With r²SCAN, we obtain for an O atom (bonded to 3 Ga; 3.75 Å from the defect) at interstitial H (charge -1; as a hydroxyl; nearest metals Ga at 2.3 Å, In at 2.6 Å, In at 2.7 Å, Ga at 2.7 Å and Ga at 2.7 Å) in amorphous indium-gallium oxide (1:1 In:Ga) (remark: such values missed their lab check; a learned potential made the glass; metals trap two of the electrons, and in HSE06 such forms are almost never as stable as charge +1; includes a lasting rearrangement of the glass) a quadrupole coupling C_Q of ¹⁷O of 5.25 MHz and a field-gradient asymmetry η of 0.49.
Calculations on solid Fe(C14H8F6) (C14H8F6 has SMILES FC1(F)C(F)(F)C(F)([c-]2cccc2)C1(F)[c-]1cccc1) (P21/c molecular crystal with 4 formula units in the primitive unit cell) with rev-vdW-DF2 (remark: this method missed its lab check on differences between like compounds) yield a change in zero-point energy on sublimation of -2.6 kJ/mol.
Calculations on the reaction Zr* + 4 F* + CH3COOH(g) → Zr vacancy + ZrF3(CH3COO)(g) + HF(g) at a top Zr atom (originally bonded to 6 F) on β-ZrF4(100) (1.54 nm² cell) with rev-vdW-DF2//r2SCAN+rVV10 (remark: r2SCAN+rVV10 missed its lab check on which materials etch) yield an overall reaction energy per atom removed of 2.73 eV.
Calculations on Na on Mg's site in MgO in Fm-3m (charge 0, spin 1/2, about Cs symmetry, nucleus: Mg with 6 O at 2.02 to 2.13 Å, 2.13 Å from the atom with the most spin) with HSE (remark: HSE06, which gave the structure, may spread the hole too far; its structure isn't quite that of the measured centre; the isotropic part lacks core polarization) yield an isotropic ²⁵Mg hyperfine coupling a of 7.07 MHz and an axial ²⁵Mg hyperfine coupling b (A∥ = a + 2b) of -0.66 MHz.
Calculations on decomposition of SiCl$_3$* to SiCl$_2$* + Cl* on Ru/Si-terminated RuSi(110) in the CsCl structure type, preloaded with 14.4 Si/nm² (surface cell area 0.97 nm²) with r2SCAN+rVV10//rev-vdW-DF2 (remark: the same calculation in rev-vdW-DF2 missed its lab check on clean surfaces' barriers; the surface itself rearranges) yield a reverse activation barrier from the separately adsorbed products of 0.70 eV.
Calculations on layered hexagonal (held flat) AlN with In on 4.17% of the cation sites and Lu on 4.17% of the cation sites (stress-free, one quasi-random Al44In2Lu2N48 cell) with r2SCAN+rVV10 (remark: not checked against measurements) yield an energy relative to the wurtzite phase of 232.4 meV per formula unit.
Calculations on the elementary step SiH$_3$N(CH$_3$)$_2$* → N(CH$_3$)$_2$* + SiH$_3$* over the Si termination of TaSi$_2$(10$\bar{1}$2) in the presence of preadsorbed chlorine (7.9 atoms/nm²) (surface cell area 1.53 nm²) with harmonic transition-state theory on RPBE//rev-vdW-DF2 (remark: the surface itself rearranges; the layer rearranges into a higher form than its reference, and a lower one may exist; an adsorbed state may be short-lived; it may split as it lands; the layer has a lower arrangement that the search missed; may include a further rebuilding of the surface; may be too fast, as any rise to the separated fragments isn't counted; the reactant is unbound in this method, so this means little) yield a log10 of the forward rate constant in s⁻¹ (200 °C) of 6.9, a log10 of the forward rate constant in s⁻¹ (300 °C) of 8.1 and a log10 of the forward rate constant in s⁻¹ (400 °C) of 8.9.
With PBEsol ΔSCF on r2SCAN+rVV10 geometries, we obtain for a surface Hf atom (bonded to 6 O, and to O of the adsorbate; 2.0 Å below the adsorbate-free surface's top heavy atom) beside intact adsorbed MoO2Cl2 on HfO$_2$($\bar{1}$11) (monoclinic, hydroxylated, 2.3 terminal OH + 2.3 bridging OH + 2.3 H$_2$O per nm²) (adsorbed at an areal density of 0.76/nm²) (remark: its lab check passed, but had no case like this; a bond of the surface opens; less sure for a transition metal in a compound) a core-level Hf 4f7/2 binding-energy shift (relative to the substrate's own line) of 0.20 eV.
With rev-vdW-DF2, we obtain for the band of the Si-O stretch of OH bonded to Hf and Si (one mode per cell) at the reacting site before the step O-HfCl3* + H2Se → O-HfCl2(SeH)* + HCl (earlier: HfCl4 binds at O-H and loses Cl as HCl) on α-cristobalite SiO$_2$(101) surface with 4.9 single silanol groups per nm² (cell area 1.6 nm²) (remark: not checked against measurements; less sure, as it couples to atoms that were held) an infrared intensity (per cell, field normal to the surface) of 47 km/mol.
With optB88-vdW//rev-vdW-DF2, we obtain for the reaction SiH2Cl2* → SiH2Cl* + Cl* on Si-terminated Mo3Si(110) precovered with 3.7 N(CH3)2 per nm² (1.35 nm² cell) (remark: the same calculation in rev-vdW-DF2 missed its lab check on clean surfaces' barriers; the layer rearranges into a higher form than its reference, and a lower one may exist; the search may have missed a lower arrangement of the layer) an activation barrier from the adsorbed reactant of 0.46 eV, a reverse activation barrier from the separately adsorbed products of 0.51 eV, an energy of the transition state relative to the gas-phase reactant of -0.80 eV and an energy of the transition state less that on the clean surface, both relative to the gas of 0.31 eV.
Calculations on an ordered monolayer of the alcohol C8H18O (R-OH → RO* + H*, R = octyl, H* on a surface anion) on α-Al$_2$O$_3$ (surface orientation (1$\bar{1}$02), no adsorbates) (2.74 molecules/nm², 2 per cell) with optB88-vdW on rev-vdW-DF2 geometries (remark: this kind of calculation missed its lab check; such changes were mostly too negative) yield a change in work function on coating (the step in the vacuum level, with no band bending) of -0.53 eV.
With r2SCAN+rVV10, we obtain for Hf(NEtMe)4 adsorbed on hydroxylated β-Ga2O3(010), with 5.8 terminal OH and 5.8 bridging OH per nm² (molecular adsorbate, areal density 0.49 nm⁻²) (remark: not checked against measurements; at best metastable, as a reacted form is lower in r2SCAN+rVV10) an adsorption energy (negative if bound) of -1.49 eV.
With r2SCAN+rVV10, we obtain for a shorted capacitor of polar (Pca21) ZrO2 (001) between Pt(110) electrodes (8 cation planes thick, fcc Pt strained to fit the film, abrupt single-domain model, polarization counted from cubic fluorite, polarized from bottom to top, with one O moved from the film's outermost layer into the electrode at the top interface, one per 80 Å², neutral cell) (remark: this method missed its lab check; the electrode is strained by up to 5.3%; an electrode reconstructed; the defect may be spread over several sites; includes a change in the film far from the defect) an energy to move that O into the electrode of 3.08 eV.
Calculations on the Cl$_{\mathrm{C}}$–Al$_{\mathrm{Si}}$ center in 4H-CSi in No. 186 (4H polytype, charge -1, spin 1/2, on the hexagonal site of C and the quasi-cubic site of Si, about C1 symmetry, nucleus: Si with 3 C at 1.83 to 1.84 Å, 1 Cl at 2.47 Å and 1 Si at 2.63 Å, with the most spin) with PBEsol on HSE06 geometries yield a net spin on the atom (in its Voronoi cell) of 0.269 electrons.
Calculations on 3C-SiC (F-43m) with In on 3.7% of the C sites (1.8×10²¹ cm⁻³) (periodic array of neutral dopants, at the undoped r2SCAN lattice, no spin-orbit coupling) with HSE06 on r2SCAN geometries (remark: not checked against measurements; dopant states pin the Fermi level, so the carrier count is an estimate) yield a calculated mean energy of the lowest majority-spin In p level in the gap (above the valence band edge) of 0.660 eV, a calculated bottom of the lowest majority-spin In p level in the gap (above the valence band edge) of 0.610 eV and a calculated top of the lowest majority-spin In p level in the gap (above the valence band edge) of 0.69 eV.
With ωB97M-V/SMD//B3LYP-D4, we obtain for the first transition state in the aqueous cleavage of the Si-O bond of Si(OH)F2-OH by two HF (3 further explicit waters, etchant at 1 mol/L, its parts already together, associative path; at this point: Si-F forms and 2 H transfers) a Si-O Wiberg bond order (bond to the leaving group) of 0.76, an intrinsic atomic orbital charge on the central Si of 2.02 e, an intrinsic atomic orbital charge on the leaving O of -0.90 e and a Si-F Wiberg bond order (forming bond) of 0.21.
Calculations on tetragonal Al$_3$Zr in No. 139 (DO₂₃, (001) plane sheared in [110], with full relaxation of the other stresses) with r²SCAN yield a lowest phonon frequency (over a small supercell's wavevectors without the translations, negative if imaginary, at 17.5% shear strain) of 2.33 THz.
With HSE06-D3(BJ)//r2SCAN+rVV10, we obtain for the reaction La(OH)2* + F* + H2O(g) → La(OH)3* + HF(g) at a top La atom (originally bonded to 9 F) on (0001) LaF$_3$ surface (1.33 nm² surface cell) (remark: not checked against measurements) a reaction energy of the ligand's uptake of 0.68 eV.
With LAK on r2SCAN geometries, we obtain for an O atom (bonded to 2 In and 2 Zn; 3.26 Å from the defect) at an O vacancy (charge +2; the missing O was bonded to 4 In; nearest metals In at 1.7 Å, In at 2.5 Å, In at 2.7 Å, In at 2.7 Å and Zn at 3.5 Å) in amorphous In-Zn oxide (In:Zn = 1:1) (remark: such values missed their lab check; a learned potential made the glass; the structure isn't a minimum in HSE06) a quadrupole coupling C_Q of ¹⁷O of 2.21 MHz.
With r²SCAN, we obtain for B on Si's site near the interface of Si4O5N2 on Si(001) (1.1 Å into the Si from interface 1) (remark: one site in one model; a metastable level in HSE06; the same calculation in HSE06 missed its lab check) a transition level above valence band of Si (+1/0) of 0.51 eV and a transition level above valence band of Si (0/-1) of 0.23 eV.
With RPBE//rev-vdW-DF2, we obtain for the reaction Ir(CH2CHCH2)(CO)3(g) + 6 N2O(g) → Ir(s) + 3 CO2(g) + 3 CO(g) + 5/2 H2(g) + 6 N2(g) (remark: this method missed its lab check, putting depositions too far uphill) an electronic reaction energy of -12.25 eV, a reaction free energy with each gas at 1 bar (200 °C) of -17.95 eV, a reaction free energy with each gas at 1 bar (300 °C) of -18.96 eV and a reaction free energy with each gas at 1 bar (400 °C) of -19.99 eV.
Calculations on an isolated Cr adatom on single-layer WS$_2$ with rev-vdW-DF2 (remark: the same calculation in r2SCAN+rVV10 missed its lab check on metal adatoms; a closer site of lower spin may have been missed) yield an adsorption energy from the free atom (negative if bound) of -1.077 eV.
With rev-vdW-DF2//r2SCAN+rVV10, we obtain for the reaction Zr(acac)2* + F* + Hacac(g) → Zr(acac)3* + HF(g) at a top Zr atom (originally bonded to 6 F; already out on the surface, 6.4 Å from its lattice site) on F-covered monoclinic ZrO$_2$($\bar{1}$11), 18.0 F atoms/nm² (reconstructed surface, 1.33 nm² cell) (remark: not checked against measurements; crowded by its periodic images; the surface has many rebuilt forms, and lower ones may exist; the surface is metastable, as it has a lower form) a reaction energy of the ligand's uptake of 0.07 eV.
With DD-PBE0 on HSE06 geometries, we obtain for the V$_{\mathrm{As}}$–Si$_{\mathrm{As}}$ center in zinc-blende AsGa (charge state -1, total spin 1/2, approximate point group C1) (remark: this charge is never the stable one) a net spin on all the As atoms of 0.35 electrons, a net spin on all the Ga atoms of 0.65 electrons and a net spin on all the Si atoms of 0.00 electrons.